Calculated properties

* chlorine substituting for oxygen in amorphous indium gallium zinc oxide (In:Ga:Zn = 2:1:1), at an O site originally bonded to In at 2.02 Å, In at 2.06 Å, In at 2.12 Å: HSE06 (relaxed in HSE06) (remark: a learned potential made the glass; not checked against measurements; one site in one model; one of its charges may have a lower form; the ion has left its site, so it's more like an interstitial near a neutral vacancy) (1+/1-) charge transition level below the CBM -0.42 eV
* tungsten carbide (WC) (P6̄m2), Ga impurity, rich limits set by the pure elements or spontaneous vacancies, ignoring other compounds: RPBE on r²SCAN geometries (remark: the same calculation in r2SCAN missed its lab check) W-rich equilibrium activation enthalpy of diffusion via V_W, with its most stable site as the zero of energy 8.59 eV, equilibrium activation energy for diffusion by the C vacancy mechanism, relative to its most stable site (W-rich limit) 5.58 eV, equilibrium activation energy for diffusion by the W vacancy mechanism, relative to its most stable site (C-rich limit) 8.18 eV, C-rich equilibrium activation enthalpy of diffusion via V_C, with its most stable site as the zero of energy 6.80 eV
* reaction HI* → H* + I* on Ru(0001) precovered with 1.3 dmpd per nm², 1.59 nm² cell, dmpd: 2,4-dimethylpentadienyl: r²SCAN+rVV10//rev-vdW-DF2 (remark: the same calculation in rev-vdW-DF2 missed its lab check on clean surfaces' barriers; any barrier to entering the layer is left out; the saddle is mainly another motion than the bond's breaking) transition-state energy referenced to the vapor-phase reactant -0.61 eV
* gallium arsenide (GaAs), Pd on the Ga site, charge -1, spin 1, about C3v symmetry, nucleus: Ga with 4 As at 2.41 to 2.47 Å, 3.95 Å from the atom with the most spin, mean of 3 alike: DD-PBE0 on HSE06 geometries (remark: the ground state is unsure; sensitive to the k-mesh; the isotropic part lacks core polarization) ⁶⁹Ga isotropic hyperfine coupling 28.0 MHz, Ga-69 dipolar hyperfine constant A_dip (A∥ = A_iso + 2A_dip) 2.03 MHz
* near-interface V_O, SiO₂ on the polar faces of Al₀.₂₅Ga₀.₇₅N, 5.9 Å into the amorphous SiO2 from interface 1, the metal face, (0001), of Al0.25Ga0.75N against SiO2, total charge 0, reaction: among the atoms of Si-Si + H2, a step that breaks H-H and forms Si-H and Si-H: HISS (remark: one path at one site in one model; may include a change elsewhere in the stack; not checked against measurements) EFS relative to neutral site + H₂(g) -3.08 eV
* zirconium silicate (ZrSiO₄) (I4₁/amd), N–vacancy complex (N_O–V_O), charge 0, spin 1/2, about Cs symmetry, nucleus: O with 1 Si at 1.63 Å and 2 Zr at 2.13 to 2.26 Å, 1.63 Å from the atom with the most spin, mean of 2 alike: r²SCAN on HSE06 geometries (remark: this charge is never the stable one; in a test radical the isotropic part was over 25% off the all-electron value) isotropic hyperfine parameter a for ¹⁷O -26.2 MHz, ¹⁷O dipolar hyperfine coupling T (A∥ = a_iso + 2T) -6.91 MHz
* amorphous multicomponent oxide with In, Ga and Zn cations in a mole ratio of 1:1:2, O atom (bonded to 1 Ga and 3 Zn; 2.45 Å from the defect) at an O vacancy holding one H (charge +1; as H on metal; the missing O was bonded to 1 Ga and 3 Zn; nearest metals Zn at 1.8 Å, Zn at 1.8 Å, Zn at 2.2 Å, Ga at 2.7 Å and Zn at 3.3 Å): LAK on r²SCAN geometries (remark: such values missed their lab check; a learned potential made the glass) ¹⁷O quadrupolar coupling constant C_Q -1.73 MHz
* a-In-Zn-O (cation ratio In:Zn = 1:2), O atom (bonded to 4 Zn; 3.03 Å from the defect) at two interstitial H from a split H2 (charge 0; as one H on metal and a hydroxyl; the metals nearest to either H are Zn at 1.6 Å, Zn at 2.4 Å, Zn at 2.4 Å, Zn at 2.5 Å and In at 2.6 Å): HSE06 on r²SCAN geometries (remark: such values missed their lab check; a learned potential made the glass) ¹⁷O quadrupolar coupling constant C_Q 2.27 MHz
* β-Si3N4(0001) with 6.0 NH2 and 6.0 NH per nm², band of the bend of CH bonded to two C and Hf (mixed with the C-C stretch of CH bonded to two C and Hf; C-C stretch of CH3 bonded to C; the highest in wavenumber of 5 such; one mode per cell) at the reacting site after the step N-H* + Hf(MeCp)2Me(OMe) → N-Hf(MeCp)2(OMe)* + CH4, 1.5 nm² cell: rev-vdW-DF2 (remark: such values missed their lab check in r2SCAN+rVV10; the product may have lower forms) harmonic frequency ω 1497 cm-1
* interstitial O in non-crystalline In₂O₃, at a site where it rests at charge 0 as a peroxide ion, with O bonded to In at 2.17 Å, In at 2.46 Å, In at 2.46 Å, and O bonded to In at 2.12 Å, In at 2.22 Å: HSE06 (relaxed in HSE06) (remark: a learned potential made the glass; not checked against measurements, and a related check on crystals missed; one site in one model; may include the glass's own relaxation; includes a lasting rearrangement of the glass) (0/1-) charge transition level below the CBM 0.46 eV, (0/2-) charge transition level above the VBM 1.34 eV, (0/1-) charge transition level above the VBM 1.61 eV
* germanium (Ge), vacancy–O complex (V_Ge–Oᵢ), net spin 0 μB at charge 0 and 1 μB at charge -1: DD-r²SCAN offset ΔQ of the potential energy curve minima for charge states 0 and -1 2.38 amu^½ Å, maximum ionic displacement between the 0 and -1 charge states 0.11 Å
* monoclinic zirconium dioxide (P2₁/c), Al–H complex (Al_Zr–Hᵢ), charge -1, spin 1/2, about C1 symmetry, nucleus: Zr with 7 O at 2.08 to 2.41 Å, with the most spin: HSE06 (remark: hardly checked against measurements for such a metal; this charge is never the stable one; the orbital term is left out, and may be large; the isotropic part lacks core polarization) axial hyperfine parameter b of ⁹¹Zr (defined by A∥ = a + 2b) -10.6 MHz
* amorphous multicomponent oxide with In, Ga and Zn cations in a mole ratio of 2:3:1, O atom (bonded to 3 Ga; 3.36 Å from the defect) at interstitial H (charge +1; as a hydroxyl; nearest metals Ga at 2.3 Å, Ga at 2.5 Å, Ga at 2.5 Å, Ga at 2.9 Å and Zn at 3.0 Å): HSE06 on r²SCAN geometries (remark: such values missed their lab check; a learned potential made the glass; includes a lasting rearrangement of the glass) ¹⁷O quadrupolar coupling constant C_Q 4.42 MHz
* WSe2, recoiling Se atom, 2H polytype, bonded to 3 W, 150-atom cell at 0 K, at r2SCAN+rVV10's lattice, kicked about 3° off the line of one of its bonds, towards that neighbour, 3° from pointing at a bonded neighbour, 46° from the c axis, on a line that passes 0.1 Å from the W atom 2.5 Å ahead, one trajectory after a recoil of 35.7 eV: r²SCAN (remark: not checked against measurements) trajectory's peak potential energy above that of the defect-free crystal 27.15 eV
* amorphous multicomponent oxide with In, Ga and Zn cations in a mole ratio of 10:1:1, 16 O atoms (those within 4 Å of the defect) at an O vacancy with one H 2.5 Å away (charge -1; as H on metal; the missing O was bonded to 2 In and 1 Ga; the metals nearest to the vacant site are In at 1.4 Å, Ga at 1.6 Å, In at 2.2 Å, In at 3.2 Å and In at 3.5 Å): r²SCAN (remark: not checked against measurements; a learned potential made the glass; metals trap two of the electrons, and in HSE06 such forms are almost never as stable as charge +1; without the cell's charged background, about 0.2 eV higher per unit of positive charge) initial-state contribution to the mean oxygen 1s binding-energy shift from the same atoms in the absence of the defect 0.08 eV
* a-In-Ga-O (cation ratio In:Ga = 1:5), Ga atom (bonded to 4 O; 3.70 Å from the defect) at an O vacancy holding two H (charge 0; as two H on metals; the missing O was bonded to 1 In and 2 Ga; nearest metals Ga at 1.6 Å, Ga at 2.1 Å, In at 2.4 Å, Ga at 3.2 Å and Ga at 3.6 Å): LAK on r²SCAN geometries (remark: such values missed their lab check; a learned potential made the glass) C_Q(⁷¹Ga) 8.9 MHz
* cubic boron nitride, B-site vacancy, net spin 2 μB at charge -1 and 1 μB at charge -2: HSE06 (remark: such values missed their lab check) emission FWHM at 0 K for hole capture in charge state -2 0.54 eV
* 2H-molybdenum diselenide (P6₃/mmc), Ba on the Mo site: r²SCAN+rVV10 with HSE06 band edges (remark: such peaks were too low in GaN) emission peak energy for radiative hole capture in charge state -2 0.85 eV
* quartz (silica) (P3₂21), Hf–N complex (Hf_Si–N_O), charge +2, spin 1/2, about C1 symmetry, nucleus: Si with 3 O at 1.58 to 1.70 Å and 1 N at 1.80 Å, 1.8 Å from the atom with the most spin: PBEsol on HSE06 geometries (remark: the isotropic part lacks core polarization) isotropic part of the ²⁹Si hyperfine tensor 10.6 MHz, anisotropic HF interaction constant b for ²⁹Si (defined by A∥ = a + 2b) -1.57 MHz
* Cu (Fm-3m), solute Zn on the (111) surface, unreconstructed, with the A step (close-packed, with a square microfacet), on the vicinal (557) surface with terraces 12.4 Å wide, one Zn per 7.6 Å of step, relative to Zn in place of a top-layer Cu atom in the terrace's middle: r²SCAN+rVV10 on rescaled PBEsol geometries (remark: not checked against measurements) site energy for substitution of a step-edge Cu atom -0.06 eV, relative energy of the solute on a first-layer Cu lattice site at the base of the step 0.10 eV, site energy E_site as an adatom attached to the step edge (bulk reference for the extra host Cu atom) 0.13 eV, energy of the terrace adatom site, with the extra Cu atom at its bulk chemical potential 0.72 eV
* clean Rh(111), Al atom (bonded to 3 N, and to 3 Rh of the surface) of intact adsorbed Al(NMe2)3, coverage 1.01 per nm²: r²SCAN on r²SCAN+rVV10 geometries Al Bader charge (ground state) 2.34 e, Bader charge on Al in the core-hole state, including the charge of the hole 2.16 e, number of electrons gained by the adsorbate on core-hole formation from Bader analysis, which overestimates the charge transfer 1.08
* CoCl/CoSi(100) adsorption system (Co/Si-terminated, 20.5 Co/nm² preadsorbed), 1.17 nm² cell: rev-vdW-DF2 q_Bader(ads) -0.31 e, adsorbate-induced work function change -0.05 eV, ω_max of the adsorbate (harmonic) 246 cm-1
* gas-phase ion-pair formation e⁻ + Co(CO)2(NO)(SMe2) → Co(CO)2(NO)⁻ + Me2S⁺ + e⁻: B2GP-PLYP-D3(BJ)//ωB97X-D3(BJ) (remark: not checked against measurements) Eth (thermochemical, 0 K) 8.17 eV
* Tl-substituted beta-Ga₂O₃ (C2/m, Ga-site fraction 1.67%, dopant concentration 6.3×10²⁰ cm⁻³), periodic array of neutral dopants, site beside 6 O, at the undoped r2SCAN lattice, site symmetry m, no spin-orbit coupling: TASK on r²SCAN geometries (remark: not checked against measurements; another form is close in energy, and other methods may prefer it) ΔEV on doping (host-core aligned) -0.006 eV, unfolded spectral weight of the valence band maximum 98 %, VBM weight on Tl 1.6 %, host-core-aligned shift of the conduction band minimum (CBM) with doping -0.149 eV, unfolded weight at the conduction band edge Ec 92 %, fraction of the conduction band edge state on thallium 11 %
* 4H-silicon carbide (P6₃mc), Cd on the Si site, 4H polytype, charge +1, spin 3/2, on the hexagonal site of Si, about C3v symmetry, nucleus: C with 4 Si at 1.88 to 1.89 Å, 2.88 Å from the atom with the most spin, mean of 3 alike, the higher in isotropic coupling's size of 2 such: HSE06 A_iso(¹³C) 3.83 MHz, b(¹³C) (where A∥ = a + 2b) 1.71 MHz, Voronoi spin population of the atom 0.045 electrons, s-projected spin magnetization within the atom's PAW sphere 0.002 electrons, integrated p spin density inside the atomic PAW sphere 0.027 electrons
* lone gallium atom on a free-standing one-layer 1T-ZrS₂ membrane with two S vacancies, one in each face and as near each other as possible, where it lands: r²SCAN+rVV10 (remark: this method missed its lab check) magnitude of z relative to the sheet midplane 2.40 Å
* clean α-Al₂O₃(0001) surface, surface O atom (bonded to 5 Al; 2.2 Å below the adsorbate-free surface's top heavy atom; one of 2 alike) beside reacted SiCl2 (split into Si (on O) and 2 × Cl (on Al)), coverage 0.73 per nm²: r²SCAN+rVV10 (remark: other products may be lower) smallest bonded O–Al distance 1.86 Å, longest O-Al bond distance 2.11 Å
* zirconium trialuminide (ZrAl₃) (I4/mmm), brittle cleavage parallel to the (110) crystallographic plane, D023 structure, a cut that shares one atomic plane's atoms between the two sides, with Al outermost on both sides: r²SCAN (remark: r2SCAN probably overstates the clean faces' magnetism; this cut was chosen for its relaxed work, and a flat one may break fewer bonds) normal traction Tn at rigid opening δ = 1.05 Å 20.7 GPa, normal traction Tn at rigid opening δ = 1.4 Å 14.0 GPa, normal traction Tn at rigid opening δ = 1.9 Å 7.45 GPa, normal traction Tn at rigid opening δ = 2.6 Å 3.70 GPa, normal traction Tn at rigid opening δ = 3.6 Å 1.27 GPa
* O on an interstitial site of the Si-terminated NiSi₂(111) / N-terminated TiN(111) coincidence interface, one solute atom per 0.88 nm², matched at 7:12 surface cells, rotated by 10.9°, TiN strained by -2.8% and -2.8%: r²SCAN (remark: this method missed its lab check; an idealized interface, with no sites tried inside the TiN; the fracture surfaces are metastable; the conductor would break within itself first) Δ(2γ_int) per solute atom in the Rice-Wang model, solute on the TiN fracture surface (negative = embrittling) 2.33 eV, solute effect on work of separation, ΔW_sep per unit area, solute on the TiN cleavage surface 0.42 J/m^2
* Ge–Si oxidation by H₂O₂(aq) in SiGe modeled as the GeHF₂-SiH₃ cluster, 3 further explicit waters, etchant at 1 mol/L, multistep oxidation: ωB97M-V/SMD//B3LYP-D4 (remark: this method missed its lab check) Gibbs energy of the third transition state relative to the separated reactants (Ge-O forms, O-O breaks and 2 H transfers, 25 °C) 76.9 kJ/mol
* a-InGaZnO₄ obtained at a quenching rate of 270 K ps⁻¹, H atom (neighbours Zn at 1.68 Å (which has 3 O), In at 2.10 Å (5 O); nearest O at 2.57 and 2.72 Å; H at 1.61 Å) at two interstitial H from a split H2 (charge 0; as one H on metal and a hydroxyl; the metals nearest to either H are Zn at 1.7 Å, In at 2.1 Å, Zn at 2.5 Å, Zn at 2.5 Å and In at 2.7 Å): LAK on r²SCAN geometries (remark: such values missed their lab check, which had only other elements; a learned potential made the glass) quadrupolar coupling C_Q(²H) 0.052 MHz, quadrupolar asymmetry parameter ηQ 0.39
* polar orthorhombic (Pca21) ZrO2 with Y on 12.5% of the cation sites and compensating vacancies on 3.12% of the O sites, clamped to the polar phase's (111) plane at +2% biaxial strain, in its own lowest orientation, one quasi-random Zr28Y4O62 cell: r²SCAN+rVV10 (remark: not checked against measurements; the best-oriented polar phase is strongly distorted) short lattice constant of the pseudocubic cell 5.148 Å, second-longest pseudocubic lattice parameter 5.182 Å, pseudocubic long-axis length 5.317 Å